Simulation summary

DFT (r2SCAN) run on SrNiHfS3 (space group P21/m) finished: single-crystal elastic constant C44 = 38.4 GPa, single-crystal elastic constant C55 = 37.4 GPa, single-crystal elastic constant C66 = 63.8 GPa, single-crystal elastic constant C15 = -7.6 GPa, single-crystal elastic constant C25 = -0.6 GPa, single-crystal elastic constant C35 = 9.1 GPa
DFT (r2SCAN) run on orthorhombic La₂MgH₈ (space group Immm) finished: n(La 5d) per atom summed over filled states = 2.0, centroid of the occupied La 5d PDOS (E_VBM = 0) = -2.84 eV, n(La 4f) per atom summed over filled states = 0.2, centroid of the occupied La 4f PDOS (E_VBM = 0) = -1.59 eV, n(H 1s) per atom summed over filled states = 1.2, centroid of the occupied H 1s PDOS (E_VBM = 0) = -2.68 eV
DFT (r2SCAN) run on Ca8Pd2Al (space group C2/m) finished: Ca 3d contribution to N(E_F) in states per eV per Ca atom = 0.44, Pd 4d contribution to N(E_F) in states per eV per Pd atom = 0.055, Al 3p contribution to N(E_F) in states per eV per Al atom = 0.98
DFT (r2SCAN) run on monoclinic ordered Rb₁.₅K₀.₅RhO₃ (space group C2/m) finished: n(Rb 4p) per atom summed over filled states = 6.0, centroid of the occupied Rb 4p PDOS (E_VBM = 0) = -10.96 eV, n(K 3p) per atom summed over filled states = 5.9, centroid of the occupied K 3p PDOS (E_VBM = 0) = -13.10 eV, n(Rh 4d) per atom summed over filled states = 7.0, centroid of the occupied Rh 4d PDOS (E_VBM = 0) = -3.93 eV